Calculations on Nb4Co3Ir5 [P2/m] with r2SCAN yield a total magnetic moment per atom of 0.51 μB per atom.

Calculations on NdHI2 [P63/mmc] ([11-20]–[0001] shear strain: +2.25%) with rVV10 yield a total magnetic moment per atom of 0.75 μB per atom.